Computed values

Cr2SbTe6 (space group P-31m), (11-20) surface, 7.0 Å film by GGA-PBEsol (remark: not the ground state) => surface formation energy 0.53 J/m^2
RbGdTe4(100) (space group P4/nbm, no. 125), film 10.1 angstroms in thickness by SevenNet-0 (machine-learned potential) => surface formation energy 0.30 J/m^2
Nb2Ru2Al (space group C2/m, no. 12) by optB88-vdW => calculated band gap 0.00 eV
Na2LaBiTe4 (space group P2/m, no. 10) by HSE => calculated max. energy gap near E_F 1.823 eV, calculated gap between the highest occupied and lowest unoccupied levels 1.823 eV
Hf2InB2 (space group Cmmm, no. 65) by HSE (remark: doubtful: it includes the strain energy of another functional's geometry) => E_f -0.66 eV atom⁻¹
RuIrO4 (space group I41md), neutral Ru vacancy, 24-atom cell by r²SCAN => average outward relaxation of the first-neighbor shell around the defect 0.153 Å, largest atomic shift in the host crystal 0.253 Å
MgZr3Ti2 (space group P4/mmm, no. 123) by HSE (remark: doubtful: it includes the strain energy of another functional's geometry) => E_f 0.05 eV atom⁻¹
Hf2VPtSe6Te2 (space group Pm, no. 6) by PBEsol+DMFT => largest screened d-shell local moment in the paramagnetic phase 1.714 μ_B, maximum instantaneous local moment of a d shell 2.268 μ_B, mass enhancement m*/m 2.588